With WC, we obtain for rhombohedral InGaAl2S6 (R3) (remark: doubtful: it includes the strain energy of another functional's geometry) an energy of mixing ΔE_mix (reference states: InAlS3 and GaAlS3, both in space group R3c) of 4.354 meV per atom.